First-principles data

Compound  Space group  Case  Functional  Remark  Result
orthorhombic TaIr  Pmma  -  RPBE  not checked against measurements; the lattice has imaginary phonons at 295 K in one or more functionals  ballistic conductance per area (across the (001) plane) 0.708 ×10¹⁵ S/m²; ballistic conductance per area (across the (100) plane) 0.635 ×10¹⁵ S/m²; ballistic conductance per area (across the (010) plane) 0.932 ×10¹⁵ S/m²; ballistic conductance per area (across the (110) plane) 0.935 ×10¹⁵ S/m²; ballistic conductance per area (across the (101) plane) 0.711 ×10¹⁵ S/m²; ballistic conductance per area (across the (011) plane) 0.939 ×10¹⁵ S/m²
the aqueous cleavage of the Si-O bond of Si(OH)3-OSO2OH (a cluster model of SiO2 in sulfuric acid) by water (helped by NH3)  -  3 further explicit waters, etchant at 1 mol/L, associative path  ωB97M-V/SMD//B3LYP-D4  this method missed its lab check; the change with temperature is unreliable  Gibbs energy barrier at 80 °C (largest rise from the reactants or any minimum reached first) 35.1 kJ/mol; log10 of the Eyring rate per bond in s⁻¹ (80 °C, 1 mol/L of etchant) 7.7
gaseous Os(OH)3  -  name: trihydroxoosmium  G0W0@ωB97X-D3(BJ)//ωB97X-D3(BJ)  not checked against measurements  binding energy of occupied level 1 (counted from the highest, with levels of like energy grouped) 7.9 eV; binding energy of occupied level 2 (counted from the highest, with levels of like energy grouped) 8.0 eV; binding energy of occupied level 3 (counted from the highest, with levels of like energy grouped) 8.4 eV; binding energy of occupied level 4 (counted from the highest, with levels of like energy grouped) 8.5 eV; binding energy of occupied level 5 (counted from the highest, with levels of like energy grouped) 9.0 eV; binding energy of occupied level 6 (counted from the highest, with levels of like energy grouped) 12.0 eV
bare β-Si3N4(0001)  -  F atom (bonded to Si of the surface; F-surface Si 1.61 Å) of reacted CF4 (split into CF2 (on N) and 2 × F (on Si)), coverage 0.67 per nm²  PBEsol ΔSCF on r²SCAN+rVV10 geometries  its lab check passed, but had no case like this; the surface is metastable, as it has a lower form; other products may be lower  core-level F 1s binding energy (from the vacuum level of the adsorbate-free surface, calibrated to one measured line) 691.58 eV